Crystal; System; Method; Remark; Result
film of Al3Sc(111) on LaInO3(100); -; r²SCAN+rVV10 with HSE06 band edges; -; barrier height ΦBn 0.73 eV
B in place of Ge at the interface of TiGe2(010) on Ge(001); 1.24×10¹⁴ per cm²; r²SCAN; "another sort of site lies lower; the contact is strongly strained; an idealized interface; this method failed its lab check"; "substitutional impurity energy in the bulk of the germanium, referenced to the principal interfacial site 0.65 eV; ΔE (substituting for Ge in Ge atomic layer 7, with respect to the main interfacial site) 0.60 eV; E(Ge site, 3rd atomic layer of Ge) − E(main interface site) 0.26 eV; relative energy (Ge site in the 2nd Ge atomic layer vs. main interface site) 0.40 eV; relative energy when substituting for Ge in the first Ge atomic layer (main interface site = 0) 0.69 eV; energy on the Ge site in the first atomic layer of TiGe2 relative to the main interface site 0.00 eV"